Computed values

Calculations on gaseous SiEtCl2 (name: dichloro(ethyl)silicon) with binary-encounter-Bethe (BEB) theory on G0W0 levels//ωB97X-D3(BJ) (remark: this method missed its lab check) yield a peak total electron-impact ionization cross section of 16.0 Å².

With binary-encounter-Bethe (BEB) theory on Hartree-Fock orbitals with an ωB97M-V threshold, we obtain for gaseous GaMe2(OEt) (name: ethoxodimethylgallium) (remark: this method missed its lab check) a peak total electron-impact ionization cross section of 15.7 Å².

Calculations on gaseous SiCl(NHMe) (name: chloro(methylamido)silicon) with binary-encounter-Bethe (BEB) theory on Hartree-Fock orbitals with an ωB97M-V threshold (remark: this method missed its lab check) yield a peak total electron-impact ionization cross section of 11.3 Å².

Calculations on gaseous Sc(NH2)(OiPr)2 (name: amidodiisopropoxoscandium) with binary-encounter-Bethe (BEB) theory on G0W0 levels//ωB97X-D3(BJ) (remark: not checked against measurements) yield a peak total electron-impact ionization cross section of 28.3 Å² and an electron energy at the peak of the ionization cross section of 76 eV.

With binary-encounter-Bethe (BEB) theory on Hartree-Fock orbitals with an ωB97M-V threshold, we obtain for gaseous MgCl (name: magnesium monochloride) (remark: this method missed its lab check) a peak total electron-impact ionization cross section of 6.81 Å².

With binary-encounter-Bethe (BEB) theory on Hartree-Fock orbitals with an ωB97M-V threshold, we obtain for gaseous Si(nPr)Cl (name: chloro(propyl)silicon) (remark: this method missed its lab check) a peak total electron-impact ionization cross section of 14.6 Å².

Calculations on gaseous AlMe(dmae) (name: (2-dimethylaminoethoxo)(methyl)aluminium) with binary-encounter-Bethe (BEB) theory on Hartree-Fock orbitals with an ωB97M-V threshold (remark: this method missed its lab check) yield a peak total electron-impact ionization cross section of 19.7 Å².

Calculations on gaseous HfH(iPr)3 (name: hydridotriisopropylhafnium) with binary-encounter-Bethe (BEB) theory on G0W0 levels//ωB97X-D3(BJ) (remark: not checked against measurements) yield a peak total electron-impact ionization cross section of 33.7 Å² and an electron energy at the peak of the ionization cross section of 69 eV.

With binary-encounter-Bethe (BEB) theory on G0W0 levels//ωB97X-D3(BJ), we obtain for gaseous AlH2(NMe3) (name: dihydrido(trimethylamine)aluminium) (remark: this method missed its lab check) a peak total electron-impact ionization cross section of 15.9 Å².

Calculations on gaseous B(vinyl)2 (name: divinylboron) with binary-encounter-Bethe (BEB) theory on G0W0 levels//ωB97X-D3(BJ) (remark: this method missed its lab check) yield a peak total electron-impact ionization cross section of 13.1 Å².

With binary-encounter-Bethe (BEB) theory on G0W0 levels//ωB97X-D3(BJ), we obtain for gaseous YCl3(AsH3) (name: (arsine)trichloroyttrium) (remark: not checked against measurements) a peak total electron-impact ionization cross section of 20.0 Å² and an electron energy at the peak of the ionization cross section of 65 eV.

With binary-encounter-Bethe (BEB) theory on Hartree-Fock orbitals with an ωB97M-V threshold, we obtain for gaseous BrF4 (name: bromine tetrafluoride) (remark: this method missed its lab check) a peak total electron-impact ionization cross section of 6.72 Å².

Calculations on gaseous Ni(PMe3) (name: (trimethylphosphine)nickel) with binary-encounter-Bethe (BEB) theory on G0W0 levels//ωB97X-D3(BJ) (remark: not checked against measurements; a ground state's spin is unsure) yield a peak total electron-impact ionization cross section of 21.0 Å² and an electron energy at the peak of the ionization cross section of 77 eV.

Calculations on gaseous Cl2O (name: dichlorine monoxide) with binary-encounter-Bethe (BEB) theory on G0W0 levels//ωB97X-D3(BJ) (remark: this method missed its lab check) yield a peak total electron-impact ionization cross section of 8.08 Å².

With binary-encounter-Bethe (BEB) theory on Hartree-Fock orbitals with an ωB97M-V threshold, we obtain for gaseous SeI3 (name: selenium triiodide) (remark: this method missed its lab check) a peak total electron-impact ionization cross section of 19.5 Å².

Calculations on gaseous Sc(NEtMe)2(OH) (name: bis(ethylmethylamido)(hydroxo)scandium) with binary-encounter-Bethe (BEB) theory on G0W0 levels//ωB97X-D3(BJ) (remark: not checked against measurements) yield a peak total electron-impact ionization cross section of 29.9 Å² and an electron energy at the peak of the ionization cross section of 74 eV.

Calculations on gaseous SbH2(NHtBu) (name: (tert-butylamido)dihydridoantimony) with binary-encounter-Bethe (BEB) theory on G0W0 levels//ωB97X-D3(BJ) (remark: this method missed its lab check) yield a peak total electron-impact ionization cross section of 20.0 Å².

Calculations on gaseous Se2 (name: diselenium) with binary-encounter-Bethe (BEB) theory on Hartree-Fock orbitals with an ωB97M-V threshold (remark: this method missed its lab check) yield a peak total electron-impact ionization cross section of 8.63 Å².

Calculations on gaseous YCp2H (name: bis(cyclopentadienyl)hydridoyttrium) with binary-encounter-Bethe (BEB) theory on Hartree-Fock orbitals with an ωB97M-V threshold (remark: not checked against measurements) yield a peak total electron-impact ionization cross section of 26.2 Å² and an electron energy at the peak of the ionization cross section of 71 eV.

With binary-encounter-Bethe (BEB) theory on G0W0 levels//ωB97X-D3(BJ), we obtain for gaseous V(NEtMe)3 (name: tris(ethylmethylamido)vanadium) (remark: not checked against measurements) a peak total electron-impact ionization cross section of 40.5 Å² and an electron energy at the peak of the ionization cross section of 73 eV.

With binary-encounter-Bethe (BEB) theory on G0W0 levels//ωB97X-D3(BJ), we obtain for gaseous ZrCl4(AsH3) (name: (arsine)tetrachlorozirconium) (remark: not checked against measurements) a peak total electron-impact ionization cross section of 23.1 Å² and an electron energy at the peak of the ionization cross section of 66 eV.

With binary-encounter-Bethe (BEB) theory on G0W0 levels//ωB97X-D3(BJ), we obtain for gaseous AsF4 (name: arsenic tetrafluoride) (remark: this method missed its lab check) a peak total electron-impact ionization cross section of 7.52 Å².

Calculations on gaseous Sb(NH2)3 (name: triamidoantimony) with binary-encounter-Bethe (BEB) theory on G0W0 levels//ωB97X-D3(BJ) (remark: this method missed its lab check) yield a peak total electron-impact ionization cross section of 13.4 Å².

Calculations on gaseous Al(O2CH) (name: (formato)aluminium) with binary-encounter-Bethe (BEB) theory on Hartree-Fock orbitals with an ωB97M-V threshold (remark: this method missed its lab check) yield a peak total electron-impact ionization cross section of 7.31 Å².

With binary-encounter-Bethe (BEB) theory on G0W0 levels//ωB97X-D3(BJ), we obtain for gaseous GaMe2(OMe) (name: methoxodimethylgallium) (remark: this method missed its lab check) a peak total electron-impact ionization cross section of 14.5 Å².

With binary-encounter-Bethe (BEB) theory on G0W0 levels//ωB97X-D3(BJ), we obtain for gaseous Si(NMe2)4 (name: tetrakis(dimethylamino)silane) (remark: this method missed its lab check) a peak total electron-impact ionization cross section of 38.3 Å².

Calculations on gaseous BHBr2 (name: dibromoborane) with binary-encounter-Bethe (BEB) theory on Hartree-Fock orbitals with an ωB97M-V threshold (remark: this method missed its lab check) yield a peak total electron-impact ionization cross section of 9.78 Å².

Calculations on gaseous HfEtCl2 (name: dichloro(ethyl)hafnium) with binary-encounter-Bethe (BEB) theory on G0W0 levels//ωB97X-D3(BJ) (remark: not checked against measurements) yield a peak total electron-impact ionization cross section of 17.9 Å² and an electron energy at the peak of the ionization cross section of 67 eV.

With binary-encounter-Bethe (BEB) theory on G0W0 levels//ωB97X-D3(BJ), we obtain for gaseous MeCp (name: methylcyclopentadienyl radical) (remark: this method missed its lab check) a peak total electron-impact ionization cross section of 15.1 Å².

With binary-encounter-Bethe (BEB) theory on Hartree-Fock orbitals with an ωB97M-V threshold, we obtain for gaseous SiCl(OSiH3) (name: chloro(siloxo)silicon) (remark: this method missed its lab check) a peak total electron-impact ionization cross section of 11.2 Å².

With binary-encounter-Bethe (BEB) theory on G0W0 levels//ωB97X-D3(BJ), we obtain for gaseous SbH2(OMe) (name: dihydrido(methoxo)antimony) (remark: this method missed its lab check) a peak total electron-impact ionization cross section of 10.3 Å².

With binary-encounter-Bethe (BEB) theory on G0W0 levels//ωB97X-D3(BJ), we obtain for gaseous MoCl3(NEtMe) (name: trichloro(ethylmethylamido)molybdenum) (remark: not checked against measurements) a peak total electron-impact ionization cross section of 26.8 Å² and an electron energy at the peak of the ionization cross section of 70 eV.